{"compound": "amorphous In-Ga-Zn oxide (In:Ga:Zn = 5:1:6)", "system": "In atom (bonded to 6 O; 3.77 Å from the defect) at an O vacancy holding one H (charge -1; as H on metal; the missing O was bonded to 3 In and 1 Ga; nearest metals In at 2.2 Å, In at 2.6 Å, Ga at 2.7 Å, In at 2.8 Å and In at 3.3 Å)", "method": "HSE06 on r2SCAN geometries", "remark": "such values missed their lab check, which had only other elements; a learned potential made the glass; it may ionize in a larger cell; metals trap two of the electrons, and in HSE06 such forms are almost never as stable as charge +1", "¹¹⁵In nuclear quadrupole coupling constant (C_Q) [MHz]": 215}
{"compound": "amorphous InZnO_x (In/Zn = 5/1)", "system": "In atom (bonded to 6 O; 2.55 Å from the defect) at interstitial H (charge +1; as a hydroxyl; nearest metals In at 2.4 Å, In at 2.6 Å, Zn at 2.8 Å, In at 2.8 Å and In at 2.8 Å)", "method": "HSE06 on r2SCAN geometries", "remark": "such values missed their lab check, which had only other elements; a learned potential made the glass; the sign means little, as η is near 1", "¹¹⁵In nuclear quadrupole coupling constant (C_Q) [MHz]": -316}
{"compound": "amorphous In-Zn oxide (In:Zn = 1:2)", "system": "In atom (bonded to 4 O and 2 H; to 4 O without the defect; 1.82 Å from the defect) at an O vacancy holding two H (charge 0; as two H on metals; the missing O was bonded to 1 In and 3 Zn; nearest metals Zn at 1.8 Å, In at 1.8 Å, Zn at 2.2 Å, Zn at 2.7 Å and In at 3.2 Å)", "method": "LAK on r2SCAN geometries", "remark": "such values missed their lab check, which had only other elements; a learned potential made the glass; the sign means little, as η is near 1", "¹¹⁵In nuclear quadrupole coupling constant (C_Q) [MHz]": -194}
{"compound": "a-InGaZnO (In:Ga:Zn = 3:2:1)", "system": "In atom (bonded to 6 O at 2.07 to 2.35 Å), defect-free, quenched sample 4", "method": "r²SCAN", "remark": "such values missed their lab check, which had only other elements; a learned potential made the glass", "¹¹⁵In nuclear quadrupole coupling constant (C_Q) [MHz]": 217, "EFG asymmetry parameter η": 0.59}
{"compound": "a-InGaZnO (In:Ga:Zn = 2:1:2)", "system": "In atom (bonded to 4 O and 1 H; to 5 O without the defect; 1.82 Å from the defect) at an O vacancy with one H 2.2 Å away (charge -1; as H on metal; the missing O was bonded to 2 In and 1 Zn; the metals nearest to the vacant site are Zn at 1.7 Å, In at 2.0 Å, In at 2.4 Å, Zn at 2.9 Å and Ga at 3.5 Å)", "method": "HSE06 on r2SCAN geometries", "remark": "such values missed their lab check, which had only other elements; a learned potential made the glass; metals trap two of the electrons, and in HSE06 such forms are almost never as stable as charge +1", "¹¹⁵In nuclear quadrupole coupling constant (C_Q) [MHz]": 281}
{"compound": "amorphous InGaO_x (In/Ga = 2/1)", "system": "In atom (with a share of the trapped electrons; neighbours O at 2.06, 2.11 and 2.13 Å; nearest metal Ga at 2.64 Å; 5.34 Å from the defect) at interstitial H (charge -1; as a hydroxyl; nearest metals In at 2.5 Å, In at 2.7 Å, In at 2.7 Å, In at 2.7 Å and In at 2.8 Å)", "method": "LAK on r2SCAN geometries", "remark": "such values missed their lab check, which had only other elements; a learned potential made the glass; metals trap two of the electrons, and in HSE06 such forms are almost never as stable as charge +1; includes a lasting rearrangement of the glass", "¹¹⁵In nuclear quadrupole coupling constant (C_Q) [MHz]": 355, "EFG asymmetry parameter η": 0.13}
{"compound": "amorphous In-Ga-Zn oxide (In:Ga:Zn = 3:1:1)", "system": "In atom (with a share of the trapped electrons; neighbours O at 2.07, 2.27, 2.30 and 2.46 Å; nearest metal Zn at 2.55 Å; 1.92 Å from the defect) at an O vacancy holding one H (charge -1; as H on metal; the missing O was bonded to 2 In and 2 Zn; nearest metals Zn at 1.7 Å, In at 1.9 Å, Zn at 2.2 Å, In at 2.4 Å and Zn at 3.3 Å)", "method": "LAK on r2SCAN geometries", "remark": "such values missed their lab check, which had only other elements; a learned potential made the glass; it may ionize in a larger cell; metals trap two of the electrons, and in HSE06 such forms are almost never as stable as charge +1", "¹¹⁵In nuclear quadrupole coupling constant (C_Q) [MHz]": -465, "EFG asymmetry parameter η": 0.43}
{"compound": "a-InGaZnO (In:Ga:Zn = 5:1:3)", "system": "In atom (bonded to 5 O; 3.77 Å from the defect) at an O vacancy holding one H (charge -1; as H on metal; the missing O was bonded to 1 In, 1 Ga and 1 Zn; nearest metals Zn at 1.5 Å, In at 2.1 Å, Ga at 2.5 Å, Zn at 3.3 Å and Zn at 3.4 Å)", "method": "LAK on r2SCAN geometries", "remark": "such values missed their lab check, which had only other elements; a learned potential made the glass; it may ionize in a larger cell; metals trap two of the electrons, and in HSE06 such forms are almost never as stable as charge +1; the sign means little, as η is near 1", "¹¹⁵In nuclear quadrupole coupling constant (C_Q) [MHz]": 329}
{"compound": "amorphous InGaO_x (In/Ga = 3/1)", "system": "In atom (bonded to 6 O at 2.09 to 2.36 Å), defect-free, quenched sample 6", "method": "r²SCAN", "remark": "such values missed their lab check, which had only other elements; a learned potential made the glass", "¹¹⁵In nuclear quadrupole coupling constant (C_Q) [MHz]": 170, "EFG asymmetry parameter η": 0.58}
{"compound": "amorphous InZnO_x (In/Zn = 1/3)", "system": "In atom (bonded to 5 O; to 6 O without the defect; 2.55 Å from the defect) at an O vacancy (charge +2; the missing O was bonded to 1 In and 3 Zn; nearest metals Zn at 2.1 Å, Zn at 2.1 Å, In at 2.5 Å, Zn at 2.8 Å and In at 3.3 Å)", "method": "HSE06 on r2SCAN geometries", "remark": "such values missed their lab check, which had only other elements; a learned potential made the glass", "¹¹⁵In nuclear quadrupole coupling constant (C_Q) [MHz]": -288}
{"compound": "a-InGaZnO (In:Ga:Zn = 10:1:1)", "system": "In atom (bonded to 5 O; 3.17 Å from the defect) at interstitial H (charge -1; as H on metal; nearest metals In at 1.8 Å, Zn at 2.2 Å, In at 2.8 Å, In at 3.2 Å and In at 3.2 Å)", "method": "r²SCAN", "remark": "such values missed their lab check, which had only other elements; a learned potential made the glass; usually not the lowest form at this charge; includes a lasting rearrangement of the glass", "¹¹⁵In nuclear quadrupole coupling constant (C_Q) [MHz]": 241, "EFG asymmetry parameter η": 0.40}
{"compound": "amorphous In-Ga oxide (In:Ga = 1:2)", "system": "In atom (bonded to 5 O; 3.50 Å from the defect) at an O vacancy (charge +2; the missing O was bonded to 3 Ga; nearest metals Ga at 1.9 Å, Ga at 2.1 Å, Ga at 2.4 Å, Ga at 3.1 Å and In at 3.3 Å)", "method": "r²SCAN", "remark": "such values missed their lab check, which had only other elements; a learned potential made the glass", "¹¹⁵In nuclear quadrupole coupling constant (C_Q) [MHz]": 211, "EFG asymmetry parameter η": 0.48}
{"compound": "amorphous In-Zn oxide (In:Zn = 1:1)", "system": "In atom (with a share of the trapped electrons; neighbours O at 2.14, 2.14, 2.22 and 2.52 Å; nearest metal Zn at 2.61 Å; 2.33 Å from the defect) at an O vacancy holding one H (charge -1; as H on metal; the missing O was bonded to 3 In; nearest metals In at 2.1 Å, In at 2.2 Å, In at 2.3 Å, Zn at 3.1 Å and Zn at 3.2 Å)", "method": "HSE06 on r2SCAN geometries", "remark": "such values missed their lab check, which had only other elements; a learned potential made the glass; it may ionize in a larger cell; metals trap two of the electrons, and in HSE06 such forms are almost never as stable as charge +1", "¹¹⁵In nuclear quadrupole coupling constant (C_Q) [MHz]": -330, "EFG asymmetry parameter η": 0.65}
{"compound": "a-InGaZnO (In:Ga:Zn = 2:3:1)", "system": "In atom (bonded to 6 O; to 5 O without the defect; 2.74 Å from the defect) at interstitial H (charge -1; as a hydroxyl; nearest metals In at 2.6 Å, Ga at 2.6 Å, In at 2.7 Å, Ga at 2.8 Å and In at 2.8 Å)", "method": "LAK on r2SCAN geometries", "remark": "such values missed their lab check, which had only other elements; a learned potential made the glass; metals trap two of the electrons, and in HSE06 such forms are almost never as stable as charge +1; includes a lasting rearrangement of the glass", "¹¹⁵In nuclear quadrupole coupling constant (C_Q) [MHz]": 215}
{"compound": "amorphous InZnO_x (In/Zn = 2/1)", "system": "In atom (with a share of the trapped electrons; neighbours O at 2.13, 2.17 and 2.25 Å; nearest metal Zn at 2.65 Å; 4.25 Å from the defect) at interstitial H (charge -1; as a hydroxyl; nearest metals Zn at 2.4 Å, Zn at 2.5 Å, Zn at 2.5 Å, Zn at 2.6 Å and In at 3.0 Å)", "method": "HSE06 on r2SCAN geometries", "remark": "such values missed their lab check, which had only other elements; a learned potential made the glass; it may ionize in a larger cell; metals trap two of the electrons, and in HSE06 such forms are almost never as stable as charge +1; the sign means little, as η is near 1", "¹¹⁵In nuclear quadrupole coupling constant (C_Q) [MHz]": 289, "EFG asymmetry parameter η": 0.97}
{"compound": "amorphous InGaO_x (In/Ga = 1/1)", "system": "In atom (bonded to 7 O; to 6 O without the defect; 3.56 Å from the defect) at an O vacancy with one H 3.2 Å away (charge -1; as H on metal; the missing O was bonded to 3 In and 1 Ga; the metals nearest to the vacant site are Ga at 1.7 Å, In at 1.8 Å, In at 2.5 Å, Ga at 3.6 Å and Ga at 3.7 Å)", "method": "HSE06 on r2SCAN geometries", "remark": "such values missed their lab check, which had only other elements; a learned potential made the glass; metals trap two of the electrons, and in HSE06 such forms are almost never as stable as charge +1", "¹¹⁵In nuclear quadrupole coupling constant (C_Q) [MHz]": 231}